DFT results

H-containing P_Si complex near the SiO$_2$/Si(001) interface (model no. 3), 3.4 Å into the Si from interface 1; HISS (remark: one site in one model; a metastable level in HSE06; the same calculation in HSE06 missed its lab check); thermodynamic charge-state transition energy (+2/+1) from the top of the silicon valence band 0.78 eV; thermodynamic charge-state transition energy (+1/0) from the top of the silicon valence band 0.12 eV
vacant Si site near the boundary between Si$_4$O$_5$N$_2$ and a Si(001) substrate, 1.0 Å into the Si from interface 1, at a site bonded to 1 O + 3 Si; HISS (remark: one site in one model; one charge is only metastable; a nearby site is lower; a lower state of another sort isn't counted; the same calculation in HSE06 missed its lab check); thermodynamic charge-state transition energy (0/-1) from the top of the silicon valence band 1.56 eV